HSE06 gives an InBSb2(11-20) slab [P3m1] (4.0 Å film) (remark: doubtful: this k-mesh is coarse for a metal) an IP of 5.3 eV.